First-principles data

r²SCAN run on TaNb2Se4 (C2/m) finished: C11 = 157 GPa, C12 = 52.4 GPa, C13 = 59.1 GPa, C22 = 180 GPa, C23 = 52.0 GPa, C33 = 189 GPa
r²SCAN run on EuPt2 (Fd-3m) finished: unscreened plasma frequency = 4.10 eV, root-mean-square Fermi velocity = 3.62 ×10⁵ m/s, product of electrical resistivity ρ and carrier mean free path λ = 11.9 ×10⁻¹⁶ Ω m², spin polarization of the current = -8 %
r²SCAN run on CaNi3As2 (C2/m) finished: unscreened plasma frequency = 2.87 eV, root-mean-square Fermi velocity = 2.77 ×10⁵ m/s, product of electrical resistivity ρ and carrier mean free path λ = 18.0 ×10⁻¹⁶ Ω m², minimum unscreened plasma frequency = 2.41 eV, maximum plasma energy ħω_p = 3.38 eV, product of resistivity and electron mean free path along the most favourable axis = 14.0 ×10⁻¹⁶ Ω m²
r²SCAN run on Sr7ZrSi6O21 (R-3) finished: splitting of the top two valence bands = 0.00 eV
r²SCAN run on Sr2MgCu6Zn (C2/m) finished: Fermi-level DOS projected onto Sr 4d orbitals (per eV per Sr atom) = 0.67, Fermi-level DOS projected onto Cu 3d orbitals (per eV per Cu atom) = 0.089, Fermi-level DOS projected onto Zn 3d orbitals (per eV per Zn atom) = 0.012
r²SCAN run on Sc2Rh5ZnGe2 (P4/mbm) finished: volume-normalized absorption cross section of a small nanosphere in water (400–700 nm) = 16 μm²/μm³, volume-normalized absorption cross section of a small nanosphere in water (700–1350 nm) = 4.0 μm²/μm³
r2SCAN+rVV10 run on LaPd4Bi4 (I4/m) finished: CIE L* = 77, color coordinate a* = 1, colour coordinate b* = 1, metric chroma C*ab = 2
r2SCAN+rVV10 run on Cs2P3Se6 (P2_1/c) finished: mh* (∥ c) = 0.95 m0, mh* (∥ b) = 3.3 m0, hole effective mass perpendicular to the bc plane = 19 m0